First-principles data

Compound	Space group	Method	Result
TiFeNi6	P4/mmm	r²SCAN+SOC	orbital moments (spins along c, Fe) 0.051 μB; orbital moments (spins along a, Fe) 0.051 μB
Sc2CoAgSn2	P3m1	r²SCAN+SOC	orbital moments (spins along [−0.39 −0.79 1], Co) 0.088 μB
Fe₂Pd₉Cu	P4/mmm	r²SCAN+SOC	orbital moments (spins along c, Fe) 0.066 μB; orbital moments (spins along a, Fe) 0.063 μB
ScMn3Ge2	P63/mmc	r²SCAN+SOC	orbital moments (spins along c, Sc) -0.006 μB
K₂MnSnBr₆	R3̄	r²SCAN+SOC	orbital moments (spins along [1 −0.52 −0.35], Mn) 0.014 μB; orbital moments (spins along [1 0.35 0.46], Mn) 0.014 μB
LiRuTeO₆	P4₂nm	r²SCAN+SOC	orbital moments (spins along c, Ru) -0.017 μB; orbital moments (spins along a, Ru) -0.018 μB
YCr₄Fe₈	I4/mmm	r²SCAN+SOC	orbital moments (spins along c, Y) -0.005 μB
Na₂MnSe₃	C2/m	r²SCAN+SOC	orbital moments (spins along [0.69 0 1], Mn) 0.029 μB
cubic potassium hexafluoromanganate(IV)	-	r²SCAN+SOC	orbital moments (spins along c, Mn) -0.015 μB; orbital moments (spins along a, Mn) -0.015 μB
CsCrW₂O₈	P3̄m1	r²SCAN+SOC	orbital moments (spins along [−0.02 −0.04 1], Cr) -0.056 μB
FrLuMnSe₃	Cmcm	r²SCAN+SOC	orbital moments (spins along [0.05 1 0], Mn) 0.022 μB; orbital moments (spins along [1 0 0], Mn) 0.020 μB
LaMgMnSi₂	I4̄m2	r²SCAN+SOC	orbital moments (spins along c, Mn) 0.012 μB; orbital moments (spins along a, La) -0.012 μB; orbital moments (spins along a, Mn) 0.012 μB